crystal  space group  theory  result  observed
PbSnS<sub>2</sub>  Pmc2<sub>1</sub>, #26  HSE06  computed band gap 0.2 eV  PbSnS2 (Pnma): optical gap 1.05 eV
KCu2S2  I4/mmm  PBEsol  resistivity at 300 K 46 μΩ cm  -
Na7SbS6  R3  r²SCAN  volume 25 Å³/atom  -
Ba2Mg  I4/mmm  r²SCAN  computed band gap 0.0 eV  -
Lu<sub>2</sub>OSI<sub>2</sub>  P2<sub>1</sub>/m, #11  r²SCAN, of the electrons alone  birefringence 0.211; refractive index 2.077  -
strontium carbonate  P6<sub>3</sub>mc, #186  HSE06  computed band gap 6.1 eV  -
CaAlTcO<sub>6</sub>  F-43m, #216  HSE06  computed least direct gap 1.59 eV  -
Cs<sub>2</sub>NaAs<sub>7</sub>  P1, #1  r²SCAN+rVV10  density 4.19 g/cm³; cohesive energy 2.83 eV/atom  -
MgCuIn  P-62m, #189  r²SCAN, for the best-conducting or the mean polarisation  energy of the lowest plasmon for the best-conducting or the mean polarisation 12.11 eV  -
LaFe3O6  C2/m  r²SCAN+U  electron effective mass 2.29 m_e  -
δ-AuSn  P6<sub>3</sub>/mmc, #194  r²SCAN  logarithmic mean energy of the phonons that couple in r2SCAN 6.7 meV; London penetration depth without defects in r2SCAN 33 nm; coherence length without defects in r2SCAN 1482 nm; product of λ and the phonons' mean square energy in r2SCAN 42 meV²  -
Sr<sub>2</sub>OI<sub>2</sub>  Ibam, #72  r²SCAN+rVV10  density 4.73 g/cm³; energy above competing phases -9 meV/atom; cohesive energy 4.35 eV/atom  -
SrHg<sub>2</sub>F<sub>6</sub>  I4/mmm, #139  r²SCAN  magnetic moment 0.0 μB/atom  -
Mg2NF  Pmma  HSE06  computed least direct gap 2.96 eV  -
ScInO2  R3m  r²SCAN+rVV10  density 5.38 g/cm³; energy above competing phases 247 meV/atom; cohesive energy 5.74 eV/atom; states at Fermi level 0.05 per eV per atom  -
BaIrSi  P213  PBEsol  logarithmic mean energy of the phonons that couple 10.7 meV; London penetration depth without defects 91 nm; coherence length without defects 31 nm; spread of the superconducting gap over the Fermi surface 10 %; product of λ and the phonons' mean square energy 330 meV²  -